DFT results

crystal, symmetry, method, V/N [A^3/atom]
HgZnSe₂, #160, DFT (LDA), 24.8